Simulation summary

At the rev-vdW-DF2 level, the reaction Rh(EtCp)(cod)* → Rh(cyclo[CH2CH2CHCHCH2CHCHCH])(EtCp)* + H* on Rh(211) precovered with 11.2 H per nm² (1.78 nm² cell, cod: 1,5-cyclooctadiene) (remark: the barrier may be too high, as the path starts above the reactants' lowest state) shows a C–H distance in the transition state, breaking bond of 1.56 Å, a ν‡ (magnitude of the imaginary frequency, fixed slab) of 916 1/cm, a net adsorbate charge at the transition state from Bader analysis of -0.05 e and a ΔZPE‡ (forward) of -0.20 eV.

According to rev-vdW-DF2, the reaction CH3CH(CH3)OH* → CH3C(CH3)OH* + H* on Ir(111) precovered with 2.9 CH2CHCH2 per nm² (1.03 nm² cell) (remark: the layer rearranges into a higher form than its reference, and a lower one may exist) has a C–H distance in the transition state, breaking bond of 1.67 Å, a ν‡ (magnitude of the imaginary frequency, fixed slab) of 701 1/cm, a net adsorbate charge at the transition state from Bader analysis of 0.11 e and a ΔZPE‡ (forward) of -0.17 eV.